Simulation summary

Task: estimate the r²SCAN+U result for CoGaTeO6 (space group P42nm, no. 102) (at a temperature of 600 K).
Answer: frequency below which heat is carried (50%) 100 cm-1 and frequency below which heat is carried (90%) 220 cm-1

Task: estimate the DFT (r2SCAN) result for silver tetrafluoroaurate (AgAuF4) (space group I4/mcm, no. 140).
Answer: mean longitudinal polar phonon 26 meV